{"compound": "NbScSrBaO6", "space_group": "Cm, no. 8", "system": "(001) biaxial strain, ε = -0.5%", "method": "r2SCAN", "remark": "without LO-TO splitting", "highest optical phonon frequency at Γ [cm-1]": 816}
{"compound": "ZnCd2Te3", "space_group": "P3m1, no. 156", "system": "+1% biaxial strain parallel to (0001), zero out-of-plane strain", "method": "PBEsol", "remark": "without LO-TO splitting", "highest optical phonon frequency at Γ [cm-1]": 176}
{"compound": "PbMnO3", "space_group": "R-3, no. 148", "method": "MACE-MPA-0 (machine-learned potential)", "remark": "without LO-TO splitting", "highest optical phonon frequency at Γ [cm-1]": 609}
{"compound": "AgCuLa2Mg2P4", "space_group": "Cm, no. 8", "method": "MACE-MPA-0 (machine-learned potential)", "remark": "without LO-TO splitting", "highest optical phonon frequency at Γ [cm-1]": 303}
{"compound": "SnHfZn2O6", "space_group": "R3, no. 146", "method": "PBEsol", "remark": "without LO-TO splitting", "highest optical phonon frequency at Γ [cm-1]": 644}
{"compound": "ZrAg2In", "space_group": "P2/m", "method": "HSE06", "remark": "without LO-TO splitting", "highest optical phonon frequency at Γ [cm-1]": 174}
{"compound": "ZnNiPtSc", "space_group": "I-4m2, no. 119", "method": "MACE-MPA-0 (machine-learned potential)", "remark": "without LO-TO splitting", "highest optical phonon frequency at Γ [cm-1]": 252}
{"compound": "Li2AlIrO4", "space_group": "P2/m", "system": "-1% biaxial strain in the (100) plane", "method": "r2SCAN", "remark": "without LO-TO splitting", "highest optical phonon frequency at Γ [cm-1]": 634}